Simulation summary

| Crystal | Symmetry | System | Method | Remark | Substitution energy [eV] |
|---|---|---|---|---|---|
| MgSc₂Au | P4/mmm | manganese-on-magnesium substitution (MnMg), 1 out of 8 | PBEsol | - | 0.23 |
| Cu₂ZnSiSSe₃ | Cm | indium-on-zinc substitution (InZn), 1 out of 4 | SevenNet-0 (machine-learned potential) | - | 0.50 |
| Ni₄ZnO₈ | R3̄m | iridium-on-nickel substitution (IrNi) (site 1 of 2), 1 out of 8 | r2SCAN | not the ground state; doubtful: the cells may differ in a second way, such as a distortion that only some of them made, so their differences needn't come from the stated change | 0.96 |
| Ca₅Bi₃ | P6₃/mcm | germanium-on-bismuth substitution (GeBi), 1 out of 12 | PBEsol | - | 0.62 |
| NiAs-type SnCu | P63/mmc | Ag substituting for Cu, 1 in 16 | r2SCAN+rVV10 | - | 0.38 |
| Pb₇HgTe₈ | Pmmm | selenium-on-tellurium substitution (SeTe) (site 1 of 5), 1 out of 16 | HSE06 | doubtful: it includes the strain energy of another functional's geometry | -0.20 |
| LiMnO₂ | Fddd | lead-on-lithium substitution (PbLi), 1 out of 8 | r2SCAN+rVV10 | - | 5.16 |
| Ca4AsBiO | I4mm | F substituting for O, 1 in 5 | r2SCAN+D3(BJ) | - | 1.12 |
| Zn2GeSiN4 | I-4 | Sn substituting for Ge, 1 in 4 | PET-OMat-S (machine-learned potential) | - | 1.25 |
| Al₄PAsSb₂ | P3m1 | gallium-on-aluminum substitution (GaAl) (next to 1 As and 3 Sb), 1 out of 36 | PBEsol | - | 0.06 |
| KNaTl2O2 | Cm | Zn substituting for Tl (site 1 of 2), 1 in 12 | r2SCAN+rVV10 | doubtful | 0.30 |
| wolframite-type ScTaO₄ | - | lead-on-scandium substitution (PbSc), 1 out of 4 | PBEsol | - | 7.64 |
| ilmenite-type MgGeO3 | R-3 | Mn substituting for Mg, 1 in 8 | PBEsol | - | 3.30 |
| Ca3La3Pd4 | C2 | Pt substituting for Pd (site 1 of 3), 1 in 12 | SOGGA | doubtful: it includes the strain energy of another functional's geometry | -0.60 |
| B₆P₅As | Cm | sulfur-on-phosphorus substitution (SP) (site 2 of 5), 1 out of 10 | PET-MAD-S 1.6 (machine-learned potential) | - | 0.61 |
| Ta₂MoAlN₂ | P2₁/m | titanium-on-tantalum substitution (TiTa) (site 1 of 2), 1 out of 8 | r2SCAN+SOC | doubtful: it includes the strain energy of another functional's geometry | -1.50 |